With rev-vdW-DF2, we obtain for monoclinic WMoSeTe3 (space group Pm, No. 6) a unit-cell edge length a of 6.016 Å, a lattice parameter b of 3.477 Å, a unit-cell edge length c of 13.94 Å, a density of 8.443 g/cc, a nearest-neighbor distance averaged over all atoms of 2.640 Å and a lattice angle β of the conventional cell of 90.00 deg.
With vdW-DF-C09, we obtain for an isolated sheet of monoclinic Bi2Sb2Se3Te3 (space group Cm, No. 8) (2 monolayers) (remark: doubtful) a valence band maximum below the vacuum level of 5.58 eV.
Calculations on monoclinic NbAsBr (space group Cm, No. 8) with r2SCAN (remark: doubtful: it includes the strain energy of another functional's geometry) yield a formation energy from the elements of -0.57 eV/atom.
With LDA, we obtain for a neutral F interstitial in Mo2S3Se (space group P3m1) (24-atom cell, from the pure elements) a ΔE_f of -0.98 eV.
With PBEsol, we obtain for a slab model of the (10-10) surface of Ti (titanium) (thickness ~13 Å, Ta replacing the outermost Ti atoms) a DOS near E_F (about ±0.2 eV) of 1.347 states/eV per atom.
With LDA, we obtain for an isolated sheet of monoclinic Sc2BiSbSe4Te2 (space group Cm, No. 8) (1 layer thick) (remark: doubtful: it includes the strain energy of another functional's geometry) a formation energy from the elements of -0.90 eV/atom.
Calculations on Fe4Co (space group I4/mmm) with LDA yield a magnetic moment per atom of 2.20 Bohr magnetons per atom.
Calculations on tetragonal BaMn2P2(101) (space group I4/mmm, No. 139) (t_film = 7.2 Å) with PBEsol yield an E_surf of 1.36 J/m2.